Simulation summary

r2SCAN run on CsAuZnTe2 (Cmme) finished: hole mass (harmonic mean over directions) = 0.568 m_e